Computed values

compound  symmetry  method  formation energy [eV/atom]
LaMgPd2  Fm-3m  DFT-r2SCAN  -0.66
Zr6N5  R-3m, no. 166  DFT-r2SCAN  -1.78
SnTi  P63/mmc, no. 194  DFT-r2SCAN  -0.15
Mg4SiS6  Cc, no. 9  DFT-r2SCAN  -1.41